Calculated properties

harmonic transition-state theory on r2SCAN+rVV10//rev-vdW-DF2 gives the reaction Rh(EtCp)(chd)* → Rh(cyclo[C(CHCH3)CHCHCHCH])(chd)* + H* on Rh(211) (chd: 1,3-cyclohexadiene) (remark: the same calculation in rev-vdW-DF2 missed its lab check on barriers; an adsorbate's ring lies on the surface, and has nearly left its metal; the slab's lower magnetic state isn't used) a log10 k_fwd (s⁻¹) at 200 °C of 6.8, a log10 k_fwd (s⁻¹) at 300 °C of 7.9, a log10 k_fwd (s⁻¹) at 400 °C of 8.7 and a log10 kb (s⁻¹ per site, unit coverages) at 300 °C of -5.5.
r2SCAN predicts that gallium-site cadmium in cubic gallium arsenide (charge -1, atom: As with 3 Ga at 2.41 Å and 1 Cd at 2.58 Å, 2.6 Å from the defect) has an As Bader charge q (ground state) of -0.68 e and a change in As Bader charge relative to the perfect crystal of -0.01 e.
r2SCAN ΔSCF on r2SCAN+rVV10 geometries predicts that an O atom (in C8H10O2Ru; bonded to C) of the adsorbed product of the step Ru(dmbd)(CO)3 → Ru(dmbd)(CO)2* + CO (dmbd = 2,3-dimethylbutadiene) on OH-terminated m-HfO₂(1̄11) (terminal OH: 2.3 nm⁻², bridging OH: 2.3 nm⁻²) (adsorbed at a surface density of 0.76 × 10¹⁴ per cm²) (remark: its lab check passed, but had no case like this; the product may have lower forms) has an O 1s core-level binding energy (CLBE, from the surface's pre-adsorption vacuum level, aligned to one measured peak) of 538.16 eV, a binding energy offset of the oxygen 1s photoemission peak from the substrate's own peak of 2.96 eV, an O 1s initial-state shift vs. the substrate line of 2.13 eV and a core-hole screening contribution to the O 1s BE shift relative to the substrate signal of 0.83 eV.
HSE06 at r2SCAN's lattice predicts that Hf on Zr's site next to Si on Zr's site in monoclinic ZrO2 (P21/c) (charge 0, C1 symmetry, local vibrational mode: the highest of 3, mainly a stretch of O-Si) (remark: its lab check passed, but had no case like this; the structure may be metastable in r2SCAN) has a harmonic vibrational frequency of 919 cm^-1.
r2SCAN+rVV10 gives the etch step (*N)2(*NH)SiF + CF4(g) → (*N)2SiF2 + *NH(CF3) (CF4 breaking the Si-N back bond (to *NH)) on (0001)-oriented β-Si₃N₄ capped with F and NH at respective areal densities of 6.0 and 6.0 per nm² (simulation box with 1.50 nm² in-plane area) (remark: charges from the smooth valence density) a net Bader charge on the atoms originating from the gas, with the products adsorbed of -0.62 e.
PBEsol ΔSCF on r2SCAN+rVV10 geometries gives an O atom (in C4H10AlO; bonded to C and Al, and to Si of the surface) of reacted AlMe2(OiPr) (split into C4H10AlO (on Ge and Si) and CH3 (on Si)) on bare Si0.5Ge0.5(100), with buckled dimers (p(2×2)) (coverage 0.82 per nm²) (remark: not checked against measurements; one random arrangement of the alloy; other products may be lower) a ΔEB(O 1s) relative to gas-phase Al(CH3)2(OiPr) (O bonded to C and Al) of 1.10 eV.
LAK on r2SCAN geometries predicts that an In atom (bonded to 6 O; 3.15 Å from the defect) (the higher in coupling of 2 such) at interstitial H (charge -1; as a hydroxyl; nearest metals Zn at 2.5 Å, In at 2.7 Å, Zn at 2.7 Å, Zn at 2.8 Å and In at 3.1 Å) in amorphous 2:1:3 indium-gallium-zinc oxide (remark: such values missed their lab check, which had only other elements; a learned potential made the glass; metals trap two of the electrons, and in HSE06 such forms are almost never as stable as charge +1; includes a lasting rearrangement of the glass) has a ¹¹⁵In nuclear quadrupole coupling constant (C_Q) of 149 MHz.
HSE06 on r2SCAN geometries predicts that the 4H polytype of SiC (P6₃mc) with sulfur substituted for 6.25% of its carbon atoms (3.0×10²¹ dopants per cm³) (uncharged dopants in a regular array, each on a hexagonal site next to 4 silicon atoms, r2SCAN lattice as before doping, 3m symmetry at the dopant, SOC ignored) (remark: not checked against measurements; the structure may be peculiar to so small a cell; another form is close in energy, and other methods may prefer it; the conduction band edge is ill-defined) has a shift on doping of the fourth-lowest level into which the conduction band edge splits of 0.316 eV and a spectral weight of the fourth-lowest level into which the conduction band edge splits of 25 %.
r2SCAN+rVV10 gives a w-Zn₀.₆₇Mg₀.₃₃O(0001) capacitor (Pd(111) electrodes, shorted, V = 0) (t = 8 cation planes, ordered alloy with the scarcer cation in zigzag chains, fcc Pd with in-plane lattice set to the film's, abrupt interfaces, single ferroelectric domain, interface that P points away from) (remark: not checked against measurements) a number of contacts per unit area between film Mg and electrode Pd atoms of 11.0 per nm², a min. contact length (film Mg to electrode Pd) of 3.10 Å and a mean contact distance between the film's magnesium and the electrode's palladium atoms of 3.11 Å.
RPBE on r2SCAN geometries predicts that the recoil ejection of SiO(CH3) from the surface of α-cristobalite SiO₂ (101), 4.9 OCH₃ nm⁻² (surface-normal impulse toward the vacuum on all of SiO(CH₃), linked to the slab by 3 Si–O bonds, its Si located 3.33 Å below the uppermost atom, 1.63 nm² cell at 0 K) (remark: not checked against measurements) has a single-point removal energy of neutral SiO(CH₃) with no geometry optimization of 14.38 eV.
r2SCAN gives an In atom (bonded to 5 O; to 6 O without the defect; 2.66 Å from the defect) at an O vacancy with one H 2.1 Å away (charge -1; as H on metal; the missing O was bonded to 2 In and 2 Zn; the metals nearest to the vacant site are In at 1.4 Å, Zn at 2.2 Å, Zn at 2.6 Å, Zn at 2.7 Å and In at 2.7 Å) in amorphous 5:1:6 indium-gallium-zinc oxide (remark: not checked against measurements; a learned potential made the glass; the structure isn't a minimum in HSE06; it may ionize in a larger cell; metals trap two of the electrons, and in HSE06 such forms are almost never as stable as charge +1; without the cell's charged background, about 0.2 eV higher per unit of positive charge; with the core hole its sign may differ) an In 1s binding energy shift in the initial-state approximation, relative to the In mean in the pristine film of 0.43 eV and an initial-state In 1s core-level binding energy shift relative to the same atom in the defect-free structure of 0.26 eV.
r2SCAN+rVV10 predicts that Pd_5 on TiN(111):O, with O in all sites of the next N layer (most stable 3D or vertical isomer) (remark: an idealized termination) has a minimum Pd-Pd interatomic distance in the cluster of 2.51 Å, a distance to the nearest surface O atom of 2.14 Å, a total Bader charge of the cluster of 0.98 e, a total Hirshfeld spin moment of the cluster of 2.8 Bohr magnetons and an adhesion energy from a single-point free-cluster reference at the supported geometry (positive if bound) of 3.10 eV.